Simulation summary

AgCu$_{5}$P [P4/mmm, No. 123], neutral Cu vacancy (12-fold site), pure-element reservoirs, 28-atom supercell / r2SCAN / ΔE$_{f}$ 0.9 eV
SrCu$_{4}$Sn$_{2}$(101) slab [I4/mcm, No. 140], film thickness 11.2 Å / rev-vdW-DF2 / workfunction 4.0 eV
Sr$_{14}$CaMg [P4/mmm, No. 123], neutral Sr vacancy (site 5 of 5), pure-element reservoirs, 32-atom supercell / r2SCAN / ΔE$_{f}$ 1.0 eV
Pd$_{5}$Ag$_{4}$ [I4/mmm, No. 139] / EAM (force field) / wavenumber of the lowest-lying optical phonon at the Brillouin zone centre (negative if imaginary) 89.94 1/cm